First-principles data

Ba3FeN3 in P63/m, no. 176 | r2SCAN | magnetic moment: 0.00 μB per atom
Ag4CuPd3O8 in C2/m, no. 12 | r2SCAN | magnetic moment: 0.03 μB per atom
Mn5GeBr12 in C2/m, no. 12 | r²SCAN+U+rVV10 | magnetic moment: 0.28 μB per atom
Rb2PuO2Cl4 in C2/m | r²SCAN+rVV10 | magnetic moment: 0.00 μB per atom
La5Sn2Si in Pbam, no. 55 | r2SCAN | magnetic moment: 0.33 μB per atom
CsAgNpSe3 in Cmcm, no. 63 | r²SCAN+rVV10 | magnetic moment: 0.50 μB per atom
Sr2NiAgN in P4/mmm, no. 123 | r2SCAN | magnetic moment: 0.07 μB per atom
Gd2NiRhB2N2 in P-4m2, no. 115 | r2SCAN | magnetic moment: 0.00 μB per atom
Zr4VGa3 in I4/mcm, no. 140 | r2SCAN | magnetic moment: 0.24 μB per atom
TiNb5Co6 in Immm | r2SCAN | magnetic moment: 0.88 μB per atom
Zr6MoTe2 in P-62m, no. 189 | r2SCAN | magnetic moment: 0.13 μB per atom
CaNbSi2O7 in C2 | r2SCAN | magnetic moment: 0.09 μB per atom
C8H5Mn2NO8 in P-1, no. 2 | r²SCAN+rVV10 | magnetic moment: 0.00 μB per atom
Ag3Zn4F12 in Im-3, no. 204 | r2SCAN | magnetic moment: 0.05 μB per atom
Mn3CrSn2(PO4)6 in P1, no. 1 | r²SCAN+U | magnetic moment: 0.00 μB per atom
Ca2Co7P4 in Pmn21, no. 31 | r2SCAN | magnetic moment: 0.00 μB per atom